TASK predicts that MnO in Cmc21 (-2% biaxial strain in the (001) plane) has a magnetic moment of 0.00 μB per atom.
HISS gives MnPt5 in Cmmm (+2% biaxial strain in the (010) plane, other dimensions held) a magnetic moment of 1.10 μB per atom.